Computed values

monoclinic Pt3Cu7 intermetallic (C2/m) by MEAM (force field) → Hill shear modulus 46.37 GPa, polycrystalline Young's modulus (Hill) 127.2 GPa, Poisson's ratio (Hill) 0.371, aggregate compressional wave velocity VP 4.131 km/s, speed of sound (shear waves, polycrystal) 1.869 km/s, Debye temperature derived from elastic moduli 267.6 K
hexagonal BaAuSn intermetallic (P63/mmc) by MACE-MPA-0 (machine-learned potential) → Hill shear modulus 16.47 GPa, polycrystalline Young's modulus (Hill) 42.39 GPa, C11 66.71 GPa, C12 34.59 GPa, C13 21.80 GPa, C33 33.78 GPa
Hf4NbW3C6 (P1) by PET-OMAD-S (machine-learned potential) → Hill shear modulus 126.9 GPa, polycrystalline Young's modulus (Hill) 318.6 GPa, highest zone-center phonon frequency of the computed cell 718.2 1/cm, mixing enthalpy with respect to C2/m Hf2W2C3 and C2/m Hf2Nb2C3 -2.857 meV per atom, Poisson's ratio (Hill) 0.255, aggregate compressional wave velocity VP 5.367 km/s
hexagonal Y3Rh2PdIn3 intermetallic (P-62m) by PET-MAD-S 1.6 (machine-learned potential) → Hill shear modulus 30.93 GPa, polycrystalline Young's modulus (Hill) 83.61 GPa, C11 129.6 GPa, C12 75.96 GPa, C13 82.74 GPa, C33 106.4 GPa